Simulation summary

| crystal | case | theory | remark | activation energy along the proposed path, from the adsorbed reactant [eV] |
|---|---|---|---|---|
| *SiH4 → *SiH3 + *H on Mo(110) predosed with chlorine to 8.9 atoms nm⁻² | slab area 1.12 × 10⁻¹⁴ cm² per cell | RPBE//rev-vdW-DF2 | an adsorbed state may be short-lived; it may split as it lands; the layer rearranges into a higher form than its reference, and a lower one may exist; the barrier may be far too high, as the top wasn't joined to the reactant; getting through the layer probably has a higher barrier; no saddle, as the path falls straight to the products; the reactant is unbound in this method, so this means little | 1.29 |